First-principles data

Compound, Space group, Functional, Plasma frequency [eV], Fermi velocity v_F (rms) [×10⁵ m/s], ρλ [×10⁻¹⁶ Ω m²], Minimum plasma frequency [eV], ħω_p (max) [eV], Best-axis ρλ [×10⁻¹⁶ Ω m²]
Fe1 Mn4 N2 Zn1, P-6m2, r²SCAN, 1.89, 1.87, 29.6, 1.43, 2.08, 25.2
Al2 Cu2 Fe1 Hf2 Pd1, P-4m2, r²SCAN, 3.92, 4.19, 14.6, 3.89, 3.94, 14.5
ScRh4Ge6, I-42m, r²SCAN, 2.76, 3.36, 25.2, 2.18, 3.01, 22.4
Pt1 Rh4 Ru4, I4/mmm, r²SCAN, 5.80, 4.41, 7.24, 5.53, 6.30, 5.94